DFT results

Formula; Symmetry; Case; Functional; Result
Pb3CdSe4; P4/mmm; -4.5% uniaxial strain along [110], other dimensions held; MS2; density of electronic states g(E) within roughly 0.2 eV on either side of the Fermi level 0.028 states/eV per atom
HgCd2S2Se; #107; -; PBEsol; density of electronic states g(E) within roughly 0.2 eV on either side of the Fermi level 0.338 states/eV per atom
TiCo5Al4; #123; -; TM; "density of electronic states g(E) within roughly 0.2 eV on either side of the Fermi level 0.433 states/eV per atom; electron spin polarization in an energy window around EF 40.17 %; maximum atom-resolved spin moment 0.426 Bohr magnetons"
Hf3Sn; #63; -; LAK; density of electronic states g(E) within roughly 0.2 eV on either side of the Fermi level 0.650 states/eV per atom
Mn7Ge; #225; -; LDA; "density of electronic states g(E) within roughly 0.2 eV on either side of the Fermi level 1.957 states/eV per atom; electron spin polarization in an energy window around EF 8.05 %; maximum atom-resolved spin moment 2.585 Bohr magnetons"
In2Zr2Se3S3; Pm; +1% biaxial strain in the (001) plane; HSE06; "density of electronic states g(E) within roughly 0.2 eV on either side of the Fermi level 0.427 states/eV per atom; E(ε) − E(0) 1.259 meV atom⁻¹; half-trace of the in-plane stress tensor (compression negative) 0.806 GPa"
CuGaTe2; #140; -; r2SCAN; density of electronic states g(E) within roughly 0.2 eV on either side of the Fermi level 0.187 states/eV per atom
NbAl3; #221; -; HSE06; "density of electronic states g(E) within roughly 0.2 eV on either side of the Fermi level 0.423 states/eV per atom; mean magnitude of the group velocity on the Fermi surface 6.589 10⁵ m/s"
Zr3S4Te2; #156; under an applied pressure of 6 GPa; r2SCAN; density of electronic states g(E) within roughly 0.2 eV on either side of the Fermi level 0.237 states/eV per atom
rock-salt ZnSe; -; under an applied pressure of 8 GPa; MS-PBEl; "density of electronic states g(E) within roughly 0.2 eV on either side of the Fermi level 0.295 states/eV per atom; mean magnitude of the group velocity on the Fermi surface 4.981 10⁵ m/s"
V5W2; #166; -; rev-vdW-DF2; density of electronic states g(E) within roughly 0.2 eV on either side of the Fermi level 1.283 states/eV per atom
Ge2S2SeTe; #6; +1.5% isotropic strain within the (100) plane; r²SCAN+D3(BJ); "density of electronic states g(E) within roughly 0.2 eV on either side of the Fermi level 0.247 states/eV per atom; half-trace of the in-plane stress tensor (compression negative) 2.085 GPa"
Pd2Cu2Sn; #12; +2% isotropic strain within the (001) plane; PBEsol; "density of electronic states g(E) within roughly 0.2 eV on either side of the Fermi level 0.394 states/eV per atom; E(ε) − E(0) 3.161 meV atom⁻¹; half-trace of the in-plane stress tensor (compression negative) 1.978 GPa"
Ag3CuRu2; Amm2; +1.5% biaxial strain in the (001) plane; r2SCAN; "density of electronic states g(E) within roughly 0.2 eV on either side of the Fermi level 0.639 states/eV per atom; electron spin polarization in an energy window around EF -51.91 %; maximum atom-resolved spin moment 1.878 Bohr magnetons; E(ε) − E(0) 4.862 meV atom⁻¹; half-trace of the in-plane stress tensor (compression negative) 3.394 GPa"
Mg4PdAg2; R-3m; -; MS2; density of electronic states g(E) within roughly 0.2 eV on either side of the Fermi level 0.356 states/eV per atom
cubic VN; -; -; PBEsol+SOC; "density of electronic states g(E) within roughly 0.2 eV on either side of the Fermi level 0.821 states/eV per atom; mean magnitude of the group velocity on the Fermi surface 4.487 10⁵ m/s"